{"formula": "W2Ti2N3", "sg": "I4/mmm, tetragonal", "xc": "PET-OMat-S (machine-learned potential)", "atomic volume [Å3/atom]": 10.8}
{"formula": "MoTe2", "case": "freestanding sheet", "xc": "LDA", "work function [eV]": 4.83}
{"formula": "C11H20N2O3", "sg": "P1", "case": "at 2 GPa", "xc": "HSE06+D3(BJ)", "remark": "doubtful", "reciprocal of the direction-averaged inverse hole effective mass [mₑ]": 3.863}
{"formula": "C5H5FIN", "sg": "P21/m", "xc": "HSE06+D3", "calculated Eg (direct) [eV]": 3.064}